Simulation summary

amorphous InGaZnO_x (In/Ga/Zn molar ratio 2/1/3), In atom (with a share of the trapped electrons; neighbours O at 2.15, 2.24, 2.32 and 2.34 Å; nearest metal In at 3.35 Å; 1.91 Å from the defect) at an O vacancy (charge 0; the missing O was bonded to 3 In and 1 Zn; nearest metals In at 1.9 Å, Zn at 2.3 Å, In at 2.4 Å, In at 2.5 Å and Zn at 2.8 Å) | HSE06 on r2SCAN geometries (remark: such values missed their lab check, which had only other elements; a learned potential made the glass; it may ionize in a larger cell) | quadrupole coupling C_Q of ¹¹⁵In -200 MHz | field-gradient asymmetry η 0.23
clean (001)-oriented monoclinic HfO2 surface, C atom (in C5HF6O2; bonded to H and 2 C) of reacted hexafluoroacetylacetone (enol) (split into C5HF6O2 (on Hf and O) and H (on O)), θ = 0.95 nm⁻² | PBEsol ΔSCF on r2SCAN+rVV10 geometries (remark: its lab check passed, but had no case like this; the surface is metastable, as it has a lower form; other products may be lower) | core-level C 1s binding energy (from the vacuum level of the adsorbate-free surface, calibrated to one measured line) 289.61 eV
reaction H2* → 2 H* on Si-terminated C54-TiSi2(111) precovered with 10.3 Cl per nm², supercell area of 1.36 nm² | harmonic transition-state theory on r2SCAN+rVV10//rev-vdW-DF2 (remark: the same calculation in rev-vdW-DF2 missed its lab check on clean surfaces' barriers; the surface itself rearranges; the layer rearranges into a lower form than its reference; an adsorbed state may be short-lived; the layer has a lower arrangement that the search missed; the barrier may be far too high, as the path may not begin at the reactant's lowest pose; counts from the reactant's rearranged layer; the top may be too high, as its layer is in a higher form than the reactant's; may include a further rebuilding of the surface) | log10 of the forward rate constant in s⁻¹ (200 °C) 5.8 | log10 of the forward rate constant in s⁻¹ (300 °C) 6.5 | log10 of the forward rate constant in s⁻¹ (400 °C) 6.9
wurtzite AlN (P63mc), Ga on Al's site next to S on N's site, charge 0, spin 1/2, about Cs symmetry, nucleus: Al with 4 N at 1.86 to 1.91 Å, 3.31 Å from the atom with the most spin | HSE06 (remark: the isotropic part lacks core polarization) | principal ²⁷Al hyperfine value (smallest in size) 35.5 MHz | principal ²⁷Al hyperfine value (middle in size) 35.7 MHz | principal ²⁷Al hyperfine value (largest in size) 40.6 MHz
monoclinic O2Zr (P2_1/c), Ca–Nb defect pair (Ca_Zr–Nb_Zr), net charge -1 e | r2SCAN | Bader charge of O (one atom 3.0 Å from the defect's centre, the higher in value of 2 sorts there) -1.27 e | Bader charge of Zr (one atom 3.1 Å from the defect's centre) 2.64 e | Bader charge of O (one atom 3.4 Å from the defect's centre) -1.36 e | Bader charge of O (mean over 2 atoms 3.8 Å from the defect's centre) -1.35 e | Bader charge of O (one atom 4.0 Å from the defect's centre) -1.33 e | Bader charge of Zr (one atom 4.2 Å from the defect's centre) 2.64 e
non-crystalline In-Zn oxide of metal composition In:Zn = 1:1, O atom (bonded to 2 In and 2 Zn; 2.54 Å from the defect) at an O vacancy holding one H (charge -1; as H on metal; the missing O was bonded to 1 In and 2 Zn; nearest metals Zn at 1.7 Å, In at 1.9 Å, Zn at 2.0 Å, Zn at 3.1 Å and Zn at 3.4 Å) | LAK on r2SCAN geometries (remark: such values missed their lab check; a learned potential made the glass; it may ionize in a larger cell; metals trap two of the electrons, and in HSE06 such forms are almost never as stable as charge +1) | quadrupole coupling C_Q of ¹⁷O -1.03 MHz
clean Si(001)-2×1, band of the symmetric Si-H stretch of SiH2 bonded to Cl and Ge (one mode per cell) at the reacting site after the step SiH3Cl(g) → SiH2Cl* + H* (at neighbouring atoms of two dimers in one row (bare Si and bare Ge)), 2.4 nm² cell | rev-vdW-DF2 (remark: not checked against measurements; the product may have lower forms) | infrared intensity (per cell, field normal to the surface) 16 km/mol
Al7InN8 (Cm), Re dopant on an Al site (Re_Al), alloy with ordered site occupancy, 4b crystallographic site with 4 adjacent nitrogen atoms, 1.90 Å away on average | HSE06 (remark: spin-orbit coupling matters here, and is left out; less sure for a partly filled d or f shell; a charge may not be stable; the host's gap may be too narrow) | transition level above valence band (+4/+3) 0.12 eV | transition level below conduction band (+4/+3) 4.42 eV
amorphous In-Ga-Zn oxide (In:Ga:Zn = 1:2:1), O atom (bonded to 2 In, 1 Ga and 1 Zn; 3.15 Å from the defect) at interstitial H (charge +1; as a hydroxyl; nearest metals Ga at 2.4 Å, Ga at 2.8 Å, Ga at 2.8 Å, Zn at 2.8 Å and Ga at 2.9 Å) | HSE06 on r2SCAN geometries (remark: such values missed their lab check; a learned potential made the glass; includes a lasting rearrangement of the glass) | quadrupole coupling C_Q of ¹⁷O -1.65 MHz
Nb2O5 with an amorphous structure, reaction Nb-O + CH3OH → Nb-OCH3 + H-O of one molecule with one Nb-O bond, one representative site, d(Nb–O) = 2.05 Å, ∠Nb–O–Nb = 110°, attacked Nb bound to 7 O, leaving O to 2 Nb | rev-vdW-DF2 on r2SCAN+rVV10 geometries (remark: barely checked against measurements; a learned potential made the glass; other bonds change too; probably about 0.2 eV too low, to judge by coupled cluster on molecules; the search is unsure in glasses with a metal; includes the molecule's move from another atom, where it may react more easily; the attacked bond doesn't fully break) | activation barrier (from the molecule's lowest state beside the bond) 1.31 eV
α-cristobalite SiO2(101) surface with 4.9 single silanol groups per nm², band of the O-H stretch of weakly hydrogen-bonded OH bonded to Si (the highest in wavenumber of 3 such; one mode per cell) at the reacting site after the step O-H* + HfCp2Cl2 → O-Hf(C5H5)2Cl* + HCl, 1.6 nm² surface cell | r2SCAN+rVV10 (remark: such values missed their lab check in r2SCAN+rVV10; the product may have lower forms; rough for a hydrogen-bonded group) | anharmonic wavenumber (Morse estimate) 3608 cm-1
Ge on Hf's site in amorphous Hf41Si11N48, mean over sites | RPBE on r2SCAN geometries (remark: not checked against measurements; a learned potential made the glass; some hops end in hardly any well; sites were chosen for an easy hop of the host's atom) | barrier to hop into a neighbouring Hf vacancy 0.60 eV
Si0.5Ge0.5(100)-2×1 with 1 ML of H (one on every dimer atom), Cl atom (in Cl3In; bonded to In, and to Si of the surface) of reacted InCl3 (inserted into a surface Ge-Si bond), θ = 0.82 nm⁻² | PBEsol ΔSCF on r2SCAN+rVV10 geometries (remark: not checked against measurements; one random arrangement of the alloy; other products may be lower) | core-level Cl 2p3/2 binding-energy shift (relative to Cl bonded to In in gaseous InCl3) -1.69 eV
H interstitial in amorphous Sn-Zn-O (Sn:Zn = 1:2), 154-atom supercell, sample 5 | HSE06 + transition-state theory with r2SCAN prefactors (remark: a learned potential made the glass; the activation energy is too high, to judge by measurements on In-Ga-Zn oxides) | log10 of the defect's diffusivity in cm²/s (at 100 °C, Fermi level at the conduction band minimum, with trapping at charge -1) -15.5 | log10 of the defect's diffusivity in cm²/s (at 200 °C, Fermi level at the conduction band minimum, with trapping at charge -1) -12.5 | log10 of the defect's diffusivity in cm²/s (at 300 °C, Fermi level at the conduction band minimum, with trapping at charge -1) -10.6 | log10 of the defect's diffusivity in cm²/s (at 400 °C, Fermi level at the conduction band minimum, with trapping at charge -1) -9.2
Br/Ge(100)-(2×1) with Br-Ge-Ge-Br dimers, etch step (*Ge)2(*GeBr)GeBr + H2O(g) → (*Ge)2(*GeBr)Ge(OH) + HBr(g) (H2O replacing Br), cell area 1.28 nm² | transition-state theory on RPBE//r2SCAN+rVV10 (remark: r2SCAN+rVV10 missed its lab check on barriers) | log10 of the rate of crossing the barrier in s⁻¹ (from the gas at 1 Torr, per free site, 25 °C) -17.8 | log10 of the rate of crossing the barrier in s⁻¹ (from the gas at 1 Torr, per free site, 250 °C) -9.4 | log10 of the rate of crossing the barrier in s⁻¹ (from the gas at 1 Torr, per free site, 600 °C) -4.7
the reaction HCOOH* → HCO* + OH* on Rh(111) precovered with 1.9 (MeCp) per nm², 1.57 nm² cell | harmonic transition-state theory on optB88-vdW//rev-vdW-DF2 (remark: the same calculation in rev-vdW-DF2 missed its lab check on clean surfaces' barriers) | log10 of the forward rate constant in s⁻¹ (200 °C) 8.9 | log10 of the forward rate constant in s⁻¹ (300 °C) 9.5 | log10 of the forward rate constant in s⁻¹ (400 °C) 9.9 | log10 of the backward rate constant in s⁻¹ (300 °C, per site at unit coverages) 7.9